formula  symmetry  functional  remark  result
orthorhombic Ag2GeTe2Se  Cmc21  r2SCAN with spin–orbit coupling  The undoped crystal's own electrons and holes change the coefficient by 10 μV/K or more up to 10¹⁸ per cm³ at 300 K, up to 10¹⁹ at 600 K and up to 10²⁰ at 900 K, and the second set's often at heavier doping and lower temperature too. Those values, of which some even have their sign reversed, hang on the gap, and on giving electrons and holes the same relaxation time. r2SCAN usually makes a gap too narrow. HSE06 gives these bands a gap of 0.53 eV  a-axis Seebeck coefficient αa (undoped, T = 300 K) -164 μV K⁻¹; a-axis Seebeck coefficient αa (undoped, T = 600 K) -100 μV K⁻¹; a-axis Seebeck coefficient αa (undoped, T = 900 K) -61 μV K⁻¹; intrinsic Seebeck coefficient along the b axis at 300 K -222 μV K⁻¹; intrinsic Seebeck coefficient along the b axis at 600 K -114 μV K⁻¹; intrinsic Seebeck coefficient along the b axis at 900 K -64 μV K⁻¹
Ge8Se7S  P-1  r2SCAN with spin–orbit coupling  The undoped crystal's own electrons and holes change the coefficient by 10 μV/K or more up to 10¹⁸ per cm³ at 900 K, and the second set's often at heavier doping and lower temperature too. Those values hang on the gap, and on giving electrons and holes the same relaxation time. r2SCAN usually makes a gap too narrow. HSE06 gives these bands a gap of 1.39 eV  Seebeck coefficient S of the undoped material in its most conductive direction at 600 K -676 μV K⁻¹; Seebeck coefficient S of the undoped material in its most conductive direction at 900 K -434 μV K⁻¹; undoped Seebeck coefficient along the second-best conducting direction at 600 K -366 μV K⁻¹; undoped Seebeck coefficient along the second-best conducting direction at 900 K -297 μV K⁻¹; intrinsic thermopower along the third most conductive direction at 600 K -297 μV K⁻¹; intrinsic thermopower along the third most conductive direction at 900 K -215 μV K⁻¹
Nowotny–Juza LiZnAs  -  HSE06 with spin–orbit coupling  -  Seebeck coefficient at zero doping and T = 900 K -215 μV K⁻¹
tetragonal Bi2O2S  I4/mmm  r2SCAN with spin–orbit coupling  The undoped crystal's own electrons and holes change the coefficient by 10 μV/K or more up to 10¹⁹ per cm³ at 900 K, and the second set's often at heavier doping and lower temperature too. Those values hang on the gap, and on giving electrons and holes the same relaxation time. r2SCAN usually makes a gap too narrow. HSE06 gives these bands a gap of 1.27 eV  a-axis Seebeck coefficient αa (undoped, T = 600 K) -306 μV K⁻¹; a-axis Seebeck coefficient αa (undoped, T = 900 K) -182 μV K⁻¹; intrinsic Seebeck coefficient along the c axis at 600 K -661 μV K⁻¹; intrinsic Seebeck coefficient along the c axis at 900 K -422 μV K⁻¹